First-principles data

At the r2SCAN+rVV10 level, the etch step *AlF3 + HF(g) → *AlF3-F + H (on 1 O) (HF splitting its H-F bond) on fluorinated α-Al2O3(0001), with 15.3 bridging F per nm² (1.37 nm² cell) (remark: not checked against measurements; a lower path may exist; a surface atom is also pulled from its site; the reacting atom has left the lattice) shows a reverse barrier height of 3.34 eV.

At the rev-vdW-DF2//r2SCAN+rVV10 level, the etch step *Ga + *NH2 + HF(g) → *Ga-F + NH3(g) (HF turning NH2 into NH3; once the site has reacted with 1 HF) on (10$\bar{1}$0) surface of GaN with one OH bonded to each outermost gallium atom and one H to each outermost nitrogen atom (0.99 nm² cell) (remark: not checked against measurements; a higher saddle may lie on the way; the saddle covers only a later part of the step; the saddle covers only part of the step) shows a backward activation energy E$_{a}$,b (adsorbed products as reference) of 0.97 eV.

At the HISS level, an unsaturated bond on a C atom bonded to three Si atoms, close to the interface of Al$_{2}$O$_{3}$ on 4H-SiC(0001) (1.0 Å into the 4H-SiC from interface 2, the C face, (000-1), of 4H-SiC against Al2O3, total charge 0, reaction: C-H → bare C + H in a nearby bond) (remark: one path at one site in one model; the atom ends bonded to another, not bare; the bonds that change differ from those named; the products have a lower arrangement; the same calculation in HSE06 missed its lab check) shows a reverse reaction barrier of 1.60 eV and a reaction energy of 1.69 eV.

At the HSE06-D3(BJ)//r2SCAN+rVV10 level, the etch step (*Ge)GeF3 + HCl(g) → *GeH + GeClF3(g) (HCl breaking the last Ge-Ge back bond; once the site has reacted with 2 HF) on (2×1)-reconstructed Ge(100) surface with each dimer atom capped by a single H (1.28 nm² cell) (remark: r2SCAN+rVV10 missed its lab check on barriers; may include the relief of strain in an etched pit; other bonds change too) shows a reverse activation barrier measured from an intermediate state of 0.63 eV.